tetragonal Cu<sub>5</sub>Zn<sub>4</sub>Al (space group P4/mmm, no. 123) by r²SCAN+SOC (remark: doubtful: it includes the strain energy of another functional's geometry) -> formation energy -0.14 eV per atom
orthorhombic CoNi<sub>7</sub>B<sub>4</sub> (space group Cmm2, no. 35) by LDA (remark: doubtful: it includes the strain energy of another functional's geometry) -> formation energy -0.38 eV per atom
orthorhombic MgSn<sub>3</sub>Zn<sub>2</sub>O<sub>6</sub> (space group Cmm2, no. 35) by rev-vdW-DF2 -> formation energy -1.49 eV per atom
Ge2H2Cl4 (space group P21/c) by r²SCAN+rVV10 -> formation energy -0.70 eV per atom
Tl5Br4I (space group C2/m) by PBEsol -> formation energy -0.86 eV per atom
tetragonal Ta<sub>2</sub>Rh<sub>2</sub>In (space group I4/mmm, no. 139) by MACE-MPA-0 (machine-learned potential) -> formation energy -0.43 eV per atom
tetragonal ScNiBi<sub>2</sub> (space group P4/nmm, no. 129) by r2SCAN -> formation energy -0.34 eV per atom
tetragonal CaAgS<sub>2</sub> (space group P4/mmm, no. 123) by TPSS -> formation energy -1.02 eV per atom
tetragonal Ti<sub>2</sub>TaNbCo<sub>2</sub>Al<sub>10</sub> (space group I4/mmm, no. 139) by GAM -> formation energy -0.24 eV per atom
triclinic Hf<sub>3</sub>PtSe<sub>8</sub> (space group P-1, no. 2), ordered, space group P-1 by r²SCAN+D3(BJ) (remark: doubtful: it includes the strain energy of another functional's geometry) -> formation energy -1.21 eV per atom
triclinic InC<sub>4</sub>Se<sub>2</sub>F<sub>2</sub> (space group P-1, no. 2) by rMS-RPBEl (remark: doubtful: it includes the strain energy of another functional's geometry) -> formation energy -0.18 eV per atom
orthorhombic Hf<sub>3</sub>Ir<sub>2</sub>PdGaAl<sub>2</sub> (space group Amm2, no. 38) by LDA (remark: doubtful: it includes the strain energy of another functional's geometry) -> formation energy -0.91 eV per atom
orthorhombic Cu<sub>2</sub>CrSiSe<sub>4</sub> (space group Pmn2<sub>1</sub>, no. 31) by MACE-MPA-0 (machine-learned potential) -> formation energy -0.26 eV per atom
MgGaAlSe2TeS (space group P1), P1 order with 67% unlike pairs by mBEEF (remark: doubtful: it includes the strain energy of another functional's geometry) -> formation energy -0.94 eV per atom
tetragonal Bi<sub>2</sub>S<sub>2</sub>Te (space group I4/mmm, no. 139) by PBEsol -> formation energy -0.15 eV per atom
tetragonal GdNi<sub>2</sub>P<sub>2</sub> (space group I4/mmm, no. 139) by r2SCAN (remark: doubtful: it includes the strain energy of another functional's geometry) -> formation energy -1.07 eV per atom
cubic TiCu<sub>7</sub> (space group Fm-3m, no. 225) by optB86b-vdW (remark: doubtful: it includes the strain energy of another functional's geometry) -> formation energy 0.08 eV per atom
Hf4Ni3Zn (space group P4/mmm) by LDA (remark: doubtful: it includes the strain energy of another functional's geometry) -> formation energy -0.37 eV per atom
monoclinic Sn<sub>5</sub>Ge<sub>6</sub>C (space group Pm, no. 6) by PET-OMAD-S (machine-learned potential) -> formation energy 0.29 eV per atom
Au5PbGe (space group P4/mmm) by PBEsol -> formation energy 0.04 eV per atom
tetragonal MoRu<sub>4</sub>Al<sub>3</sub> (space group P4/mmm, no. 123) by PBEsol -> formation energy -0.55 eV per atom
monoclinic InGa<sub>6</sub>As<sub>4</sub>Sb<sub>3</sub> (space group Cm, no. 8) by r2SCAN -> formation energy -0.32 eV per atom
rhombohedral Cd<sub>4</sub>ZnS<sub>4</sub>Se (space group R3m, no. 160) by r²SCAN+rVV10 (remark: doubtful: it includes the strain energy of another functional's geometry) -> formation energy -0.81 eV per atom
Pd2Al (space group P63/mmc) by BEEF-vdW -> formation energy -0.74 eV per atom
tetragonal Zr<sub>3</sub>Cr<sub>2</sub>C<sub>2</sub>N<sub>3</sub> (space group I4mm, no. 107) by PBEsol -> formation energy -0.93 eV per atom
trigonal YZrSbO<sub>6</sub> (space group P-31c, no. 163) by HSE06 -> formation energy -2.83 eV per atom
tetragonal Cu<sub>2</sub>ZnGaTe<sub>4</sub> (space group I-4, no. 82) by r2SCAN -> formation energy -0.33 eV per atom
orthorhombic tritungsten carbide (W<sub>3</sub>C) (space group Pnma, no. 62) by optB88-vdW (remark: doubtful: it includes the strain energy of another functional's geometry) -> formation energy 0.13 eV per atom
rhombohedral Ti<sub>2</sub>Mo<sub>2</sub>C<sub>3</sub>N (space group R-3m, no. 166) by WC (remark: doubtful: it includes the strain energy of another functional's geometry) -> formation energy -0.83 eV per atom
tetragonal Pb<sub>3</sub>Sn<sub>2</sub>Se<sub>5</sub> (space group I4/mmm, no. 139) by TM (remark: doubtful: it includes the strain energy of another functional's geometry) -> formation energy -0.51 eV per atom
cubic Nb<sub>6</sub>FePd (space group Pm-3, no. 200) by r2SCAN -> formation energy -0.03 eV per atom
triclinic SrLa<sub>2</sub>Al<sub>2</sub>Ge<sub>4</sub> (space group P-1, no. 2), ordered, space group P-1 by PET-MAD-S 1.6 (machine-learned potential) -> formation energy -0.69 eV per atom